Computed values

| Compound | System | Method | Result |
|---|---|---|---|
| gas-phase reaction In(acac)3 → In(acac)2 + acac | acac: acetylacetonato | PBE0-D3(BJ) | initial-state In-O bond length for the ligand that is lost 2.139 Å; total WMBO to the leaving ligand 0.80; Bader charge of the leaving ligand in the reactant -0.70 e; vertical electronic dissociation energy (unrelaxed fragments) 433 kJ mol⁻¹ |
| gas-phase reaction In(dmae) → In + dmae | dmae: 2-dimethylaminoethoxo | PBE0-D3(BJ) | initial-state In-O bond length for the ligand that is lost 2.074 Å; initial-state In-N bond length for the ligand that is lost 2.593 Å; total WMBO to the leaving ligand 0.99; Bader charge of the leaving ligand in the reactant -0.67 e; vertical electronic dissociation energy (unrelaxed fragments) 401 kJ mol⁻¹ |
| gas-phase reaction In(OH) → In + OH | - | PBE0-D3(BJ) | initial-state In-O bond length for the ligand that is lost 2.022 Å; total WMBO to the leaving ligand 0.86; relaxed force constant of the bond that breaks 235 N/m; Bader charge of the leaving ligand in the reactant -0.71 e; vertical electronic dissociation energy (unrelaxed fragments) 401 kJ mol⁻¹ |